Calculated properties

We ran DFT-HSE06 on ZnInAlO4 (Cmcm, No. 63) and found that its dS/dΩ of the strongest Raman line with ω > 50 cm⁻¹ (HSE06) is 3.3 10⁻⁹ per cm and steradian, its HSE06-calculated total Raman efficiency S_tot for shifts above 50 cm⁻¹ without LO lines is 15.8 10⁻⁹ per cm and steradian, its fraction of the total integrated Raman intensity in the strongest peak (HSE06) is 21 % and its ω_max(Γ) in HSE06 without LO-TO splitting is 792 cm⁻¹. We ran DFT-HSE06 on TiSi2O6 (C2/c, No. 15) and found that its dS/dΩ of the strongest Raman line with ω > 50 cm⁻¹ (HSE06) is 55.8 10⁻⁹ per cm and steradian, its HSE06-calculated total Raman efficiency S_tot for shifts above 50 cm⁻¹ without LO lines is 441.5 10⁻⁹ per cm and steradian, its fraction of the total integrated Raman intensity in the strongest peak (HSE06) is 13 % and its ω_max(Γ) in HSE06 without LO-TO splitting is 1140 cm⁻¹.